chalcopyrite MgGeP2 by GGA-PBEsol → computed minimum vertical band gap 1.292 eV [experiment: MgGeP2 (sphalerite, F-43m): band gap = 2.0 eV]
Ca2BeN2 [I4/mmm] by GGA-PBEsol → computed Eg 1.02 eV